Computed values

## AB-type thermal ALD of Rh on the Rh(111) surface (A = Rh(hfac)(CO)2, B = H2O), doses: 10 Pa for 2 s then 100 Pa for 10 s, with 5 s purges, hfac: hexafluoroacetylacetonate
a mean-field microkinetic model on RPBE//rev-vdW-DF2 (worse than guessing on published processes) results
remark: this model missed its lab check; the model has no sink for the precursor's carbon, so any that stays limits growth; no sign that the precursor is stable
highest temperature of the ALD window (scanned from 50 to 400 °C): 400 °C